DFT results

Crystal	System	Theory	Stockholder (Hirshfeld) charge on V [e]	Hirshfeld net atomic charge on each fluorine [e]	Hirshfeld N_α − N_β for the V atom	Integrated spin density on each F atom (Hirshfeld partitioning)
gaseous VF4⁻	triplet, anion of: vanadium tetrafluoride	ωB97X-D3(BJ)	0.42	-0.35	1.81	0.05